First-principles data

amorphous In-Ga-Zn oxide (In:Ga:Zn = 1:2:1), O atom (neighbours Ga at 1.94 Å (which has 5 O), Ga at 1.97 Å (4 O), Zn at 2.09 Å (3 O), In at 2.20 Å (5 O); 2.48 Å from the defect) at an O vacancy (charge +1; the missing O was bonded to 1 Ga and 3 Zn; nearest metals Zn at 1.8 Å, Zn at 1.8 Å, Zn at 2.1 Å, Ga at 2.7 Å and In at 3.5 Å)
functional: DFT-r2SCAN
remark: a learned potential made the glass; it may ionize in a larger cell; this form is never the stable one in HSE06
s-orbital spin population in the atom's PAW sphere: 0.005 electrons
atomic p spin population (PAW sphere): 0.026 electrons

a-InGaZnO$_4$ (low density, 5.24 g/cc), O atom (neighbours Zn at 1.90 Å (which has 4 O), In at 2.06 Å (5 O), In at 2.11 Å (4 O); 2.69 Å from the defect) at an O vacancy holding one H (charge 0; as H on metal; the missing O was bonded to 1 In, 1 Ga and 1 Zn; nearest metals Ga at 1.7 Å, Zn at 1.9 Å, Zn at 2.9 Å, In at 3.1 Å and In at 3.6 Å)
functional: LAK on r2SCAN geometries
remark: a learned potential made the glass; it may ionize in a larger cell
s-orbital spin population in the atom's PAW sphere: 0.010 electrons
atomic p spin population (PAW sphere): 0.051 electrons

am-Ga$_2$O$_3$, H atom (neighbours Ga at 1.75 Å (which has 4 O), Ga at 1.78 Å (4 O); nearest O at 2.38 and 2.69 Å) at an O vacancy holding one H (charge 0; as H on metal; the missing O was bonded to 3 Ga; nearest metals Ga at 1.9 Å, Ga at 2.0 Å, Ga at 3.0 Å, Ga at 3.0 Å and Ga at 3.0 Å)
functional: DFT-r2SCAN
remark: a learned potential made the glass; this form is never the stable one in HSE06
s-orbital spin population in the atom's PAW sphere: 0.004 electrons

amorphous oxide with a metal composition of In:Ga:Zn = 1:3:2, O atom (neighbours Ga at 1.86 Å (which has 5 O), Ga at 1.89 Å (4 O), Zn at 2.02 Å (4 O); 2.46 Å from the defect) at interstitial H (charge 0; as H on metal; nearest metals Zn at 1.8 Å, Ga at 2.4 Å, Ga at 2.6 Å, Ga at 3.1 Å and Ga at 3.3 Å)
functional: LAK on r2SCAN geometries
remark: a learned potential made the glass; this form is never the stable one in HSE06
s-orbital spin population in the atom's PAW sphere: 0.004 electrons
atomic p spin population (PAW sphere): 0.048 electrons

amorphous Ga-Zn oxide (Ga:Zn = 2:1), O atom (neighbours Ga at 1.86 Å (which has 4 O), Zn at 1.97 Å (4 O), Zn at 2.09 Å (5 O); H at 2.10 Å; 2.09 Å from the defect) at an O vacancy holding two H (charge +1; as two H on metals; the missing O was bonded to 2 Ga and 2 Zn; nearest metals Ga at 2.2 Å, Zn at 2.4 Å, Ga at 2.4 Å, Zn at 2.6 Å and Ga at 3.6 Å)
functional: LAK on r2SCAN geometries
remark: a learned potential made the glass; this form is never the stable one in HSE06
s-orbital spin population in the atom's PAW sphere: 0.007 electrons
atomic p spin population (PAW sphere): 0.162 electrons

a-In-Zn-O (cation ratio In:Zn = 1:2), O atom (neighbours Zn at 1.98 Å (which has 4 O), In at 2.11 Å (6 O), In at 2.13 Å (4 O), Zn at 2.26 Å (5 O); 2.56 Å from the defect) at an O vacancy (charge +1; the missing O was bonded to 4 In; nearest metals In at 1.9 Å, In at 2.0 Å, In at 2.5 Å, Zn at 2.9 Å and In at 3.0 Å)
functional: HSE06 on r2SCAN geometries
remark: a learned potential made the glass; it may ionize in a larger cell; this form is never the stable one in HSE06
s-orbital spin population in the atom's PAW sphere: 0.008 electrons
atomic p spin population (PAW sphere): 0.058 electrons

amorphous oxide with a metal composition of In:Ga:Zn = 1:3:6, Ga atom (neighbours O at 1.85, 1.86 and 1.90 Å; nearest metal Zn at 3.08 Å; 2.06 Å from the defect) with the most spin in its sphere at an O vacancy (charge +1; the missing O was bonded to 1 In, 1 Ga and 1 Zn; nearest metals Ga at 2.1 Å, In at 2.1 Å, Zn at 2.5 Å, Zn at 3.2 Å and Ga at 3.4 Å)
functional: DFT-r2SCAN
remark: a learned potential made the glass; this form is never the stable one in HSE06
s-orbital spin population in the atom's PAW sphere: 0.129 electrons
atomic p spin population (PAW sphere): 0.107 electrons
local d spin magnetization in the PAW sphere: 0.001 electrons

a-In-Ga-O (cation ratio In:Ga = 1:5), In atom (neighbours O at 2.06, 2.08, 2.11 and 2.39 Å; nearest metal Ga at 2.97 Å; 5.2 Å from the defect) at an O vacancy holding one H (charge 0; as H on metal; the missing O was bonded to 3 Ga; nearest metals Ga at 1.8 Å, Ga at 1.8 Å, Ga at 2.4 Å, Ga at 3.4 Å and Ga at 3.5 Å)
functional: HSE06 on r2SCAN geometries
remark: a learned potential made the glass; this form is never the stable one in HSE06
s-orbital spin population in the atom's PAW sphere: 0.066 electrons
atomic p spin population (PAW sphere): 0.054 electrons
local d spin magnetization in the PAW sphere: 0.012 electrons

a-Ga-Zn-O (cation ratio Ga:Zn = 1:1), O atom (neighbours Ga at 1.82 Å (which has 3 O), Ga at 1.86 Å (4 O), Zn at 2.00 Å (4 O); 2.88 Å from the defect) at an O vacancy holding one H (charge 0; as H on metal; the missing O was bonded to 1 Ga and 2 Zn; nearest metals Zn at 1.5 Å, Zn at 2.1 Å, Ga at 2.7 Å, Ga at 3.0 Å and Ga at 3.4 Å)
functional: DFT-r2SCAN
remark: a learned potential made the glass; this form is never the stable one in HSE06
s-orbital spin population in the atom's PAW sphere: 0.006 electrons
atomic p spin population (PAW sphere): 0.081 electrons

amorphous In-Ga-Zn oxide (In:Ga:Zn = 1:4:1), O atom (neighbours Ga at 1.83 Å (which has 5 O), Zn at 1.94 Å (4 O), Zn at 2.04 Å (5 O); 2.35 Å from the defect) at an O vacancy holding two H (charge +1; as two H on metals; the missing O was bonded to 3 Ga and 1 Zn; nearest metals Ga at 1.8 Å, Ga at 2.0 Å, Ga at 2.4 Å, Zn at 2.5 Å and Ga at 3.5 Å)
functional: DFT-r2SCAN
remark: a learned potential made the glass; the structure isn't a minimum in HSE06; this form is never the stable one in HSE06
s-orbital spin population in the atom's PAW sphere: 0.004 electrons
atomic p spin population (PAW sphere): 0.063 electrons

a-In-Zn-O (cation ratio In:Zn = 1:3), O atom (neighbours Zn at 1.90 Å (which has 3 O), Zn at 1.96 Å (4 O), Zn at 2.07 Å (4 O), In at 2.23 Å (6 O); 2.18 Å from the defect) at an O vacancy (charge +1; the missing O was bonded to 1 In and 3 Zn; nearest metals Zn at 1.9 Å, Zn at 2.0 Å, Zn at 2.1 Å, In at 2.2 Å and Zn at 3.1 Å)
functional: DFT-r2SCAN
remark: a learned potential made the glass; it may ionize in a larger cell; this form is never the stable one in HSE06
s-orbital spin population in the atom's PAW sphere: 0.004 electrons
atomic p spin population (PAW sphere): 0.050 electrons

amorphous In-Ga oxide (In:Ga = 1:2), In atom (neighbours O at 2.07, 2.08, 2.12, 2.14 and 2.39 Å; nearest metal Ga at 3.14 Å; 5.3 Å from the defect) at an O vacancy (charge +1; the missing O was bonded to 1 In and 2 Ga; nearest metals Ga at 1.7 Å, In at 1.9 Å, Ga at 2.3 Å, In at 2.7 Å and Ga at 3.5 Å)
functional: LAK on r2SCAN geometries
remark: a learned potential made the glass; this form is never the stable one in HSE06
s-orbital spin population in the atom's PAW sphere: 0.002 electrons
atomic p spin population (PAW sphere): 0.000 electrons
local d spin magnetization in the PAW sphere: 0.000 electrons